First-principles data

PBE0-D3(BJ)//ωB97X-D3(BJ) predicts that the gas-phase dissociative ionization e⁻ + TeO2Cl2 → TeOCl2 + O⁺ + 2 e⁻ (remark: not checked against measurements) has a thermochemical threshold energy at 0 K of 15.72 eV.
PBE0-D3(BJ)//ωB97X-D3(BJ) predicts that the gas-phase dissociative ionization e⁻ + NiCpH → NiCp + H⁺ + 2 e⁻ (remark: not checked against measurements) has a thermochemical threshold energy at 0 K of 16.44 eV.
ωB97M-V//ωB97X-D3(BJ) gives the gas-phase electron-impact dissociative ionization ZnCl2(AsH3) + e⁻ → AsH3⁺ + ZnCl2 + 2e⁻ (remark: not checked against measurements) a thermochemical threshold energy at 0 K of 9.99 eV.
ωB97M-V//ωB97X-D3(BJ) gives the gas-phase dissociative electron attachment e⁻ + Bi(OMe)2 → Bi(OMe) + OCH3⁻ (remark: not checked against measurements) a thermochemical threshold energy at 0 K of 0.72 eV.
B2GP-PLYP-D3(BJ)//ωB97X-D3(BJ) gives As(OH)⁻ formation through loss of neutral OH in DEA to gaseous As(OH)2 (remark: not checked against measurements) a thermochemical threshold energy at 0 K of 2.78 eV.
B2GP-PLYP-D3(BJ)//ωB97X-D3(BJ) gives the gas-phase dissociative ionization e⁻ + InMe2F → InMe2 + F⁺ + 2 e⁻ (remark: not checked against measurements) a thermochemical threshold energy at 0 K of 22.55 eV.
ωB97M-V//ωB97X-D3(BJ) predicts that the gas-phase electron-impact dissociative ionization CoCl2(NH2) + e⁻ → NH2⁺ + CoCl2 + 2e⁻ (remark: not checked against measurements) has a thermochemical threshold energy at 0 K of 12.35 eV.
CCSD(T)//ωB97X-D3(BJ) gives the reaction POBr2(g) + e⁻ → PBr2⁻(g) + O(g) (remark: not checked against measurements) a thermochemical threshold energy at 0 K of 2.93 eV.